Simulation summary

PtGa2Al6 (Immm) by r2SCAN => average volume per atom 17.9 Å³ per atom
La2CoIr4P3 (P-4m2) by r2SCAN => plasma frequency ω_p 2.47 eV, rms Fermi velocity ⟨v_F²⟩^(1/2) 2.94 ×10⁵ m/s, resistivity–mean free path product (ρλ) 27.4 ×10⁻¹⁶ Ω m², minimum plasma frequency 1.40 eV, largest intraband plasma frequency 2.86 eV, resistivity × MFP along the best axis 21.2 ×10⁻¹⁶ Ω m²